Computed values

Q: What does r2SCAN+rVV10 give for the (100) surface of ErBi (space group Fm-3m)?
A: The surface energy γ is 0.72 J/m².